First-principles data

We ran rVV10 on 1T-silicon ditelluride (remark: without LO-TO splitting) and found that its ω_max(Γ) is 266 cm^-1.
We ran MACE-MPA-0 (machine-learned potential) on anti-CdI2-type tantalum hemicarbide (-0.8% biaxial strain in the (11-20) plane) (remark: without LO-TO splitting) and found that its ω_max(Γ) is 596 cm^-1.
When hexagonal Cd1 Pd1 Sr1 (No. 187) is calculated with SevenNet-l3i5 (machine-learned potential) (remark: without LO-TO splitting), the ω_max(Γ) is 130 cm^-1.
When trigonal S6 Sn3 Te2 Ti1 (No. 156) is calculated with r2SCAN+D3(BJ) (remark: without LO-TO splitting), the ω_max(Γ) is 352 cm^-1.